Simulation summary

1. monoclinic HfO2 (space group P21/c), La on Hf's site next to Zr on Hf's site, charge +1, spin 1, about C1 symmetry, nucleus: Hf with 7 O at 2.00 to 2.30 Å, 3.98 Å from the atom with the most spin: PBEsol on HSE06 geometries local spin population from Voronoi analysis -0.009 electrons
2. 4H-SiC (space group P63mc), P substitutional on C paired with a Mg substitutional on Si, 4H polytype, charge 0, spin 1/2, on the quasi-cubic site of C and the quasi-cubic site of Si, about Cs symmetry, nucleus: Si with 3 C at 1.86 to 1.88 Å and 1 P at 2.15 Å, 5.21 Å from the atom with the most spin: r2SCAN on HSE06 geometries local spin population from Voronoi analysis 0.012 electrons
3. c-Si, H interstitial paired with a substitutional Ag dopant, charge 0, spin 1, about C3v symmetry, nucleus: Si with 4 Si at 2.34 to 2.36 Å, 3.71 Å from the atom with the most spin, mean of 9 alike: DD-PBE0 on HSE06 geometries (remark: not fully relaxed) local spin population from Voronoi analysis 0.030 electrons
4. wurtzite AlN (space group P63mc), Si substitutional on Al paired with a Hf substitutional on Al, charge -1, spin 1/2, about Cs symmetry, nucleus: Si with 3 N at 1.85 to 1.87 Å and 1 Hf at 2.58 Å, part of the defect, 2.58 Å from the atom with the most spin: HSE06 local spin population from Voronoi analysis 0.161 electrons, PAW-sphere s spin population of the atom -0.012 electrons, local p-channel spin population (PAW-sphere projection) 0.016 electrons, d-projected spin magnetization within the atom's PAW sphere 0.022 electrons
5. monoclinic ZrO2 (space group P21/c), Pd substitutional on Zr, charge -3, spin 1/2, about C1 symmetry, nucleus: Zr with 7 O at 1.96 to 2.31 Å, 3.69 Å from the atom with the most spin: HSE06 local spin population from Voronoi analysis 0.008 electrons, PAW-sphere s spin population of the atom 0.001 electrons, d-projected spin magnetization within the atom's PAW sphere 0.006 electrons
6. A-type La2O3, Ge substitutional on La, charge -2, spin 1/2, about C1 symmetry, nucleus: La with 7 O at 2.34 to 2.88 Å and 1 Ge at 3.25 Å, 3.25 Å from the atom with the most spin: r2SCAN on HSE06 geometries (remark: this charge is never the stable one) local spin population from Voronoi analysis 0.015 electrons
7. beta-Si3N4 (space group P63/m), Ti substitutional on Si paired with a B substitutional on Si, charge 0, spin 1/2, about Cs symmetry, nucleus: Si with 4 N at 1.73 to 1.76 Å, 3.21 Å from the atom with the most spin, mean of 2 alike: DD-PBE0 on HSE06 geometries local spin population from Voronoi analysis 0.000 electrons
8. ordered Hf0.5Zr0.5O2 (space group Pc), Pt substitutional on Hf, polar orthorhombic phase, Hf and Zr in alternate (001) planes, charge -3, spin 1/2, about C1 symmetry, nucleus: Hf with 7 O at 1.99 to 2.29 Å, 3.21 Å from the atom with the most spin: r2SCAN on HSE06 geometries (remark: this charge is never the stable one) local spin population from Voronoi analysis -0.004 electrons
9. rutile SnO2, Ni substitutional on Sn, charge +1, spin 1/2, about C2v symmetry, nucleus: Sn with 6 O at 2.02 to 2.30 Å, 2.3 Å from the atom with the most spin, mean of 2 alike: PBEsol on HSE06 geometries local spin population from Voronoi analysis -0.004 electrons
10. hafnon (HfSiO4), Y substitutional on Hf paired with a P substitutional on Si, charge -1, spin 1/2, about C1 symmetry, nucleus: Hf with 8 O at 2.08 to 2.28 Å, 3.45 Å from the atom with the most spin: PBEsol on HSE06 geometries (remark: this charge is never the stable one) local spin population from Voronoi analysis 0.010 electrons
11. zincblende Si0.5Ge0.5, Mn substitutional on Si, an ordered alloy, charge -2, spin 5/2, about Td symmetry, nucleus: Si with 4 Ge at 2.37 to 2.41 Å, 3.94 Å from the atom with the most spin, mean of 12 alike: PBEsol on HSE06 geometries local spin population from Voronoi analysis 0.019 electrons
12. cubic diamond (C), substitutional Ni dopant, charge -2, spin 1, about C3v symmetry, nucleus: C with 4 C at 1.52 to 1.55 Å, 3.97 Å from the atom with the most spin, mean of 3 alike: r2SCAN on HSE06 geometries local spin population from Voronoi analysis 0.011 electrons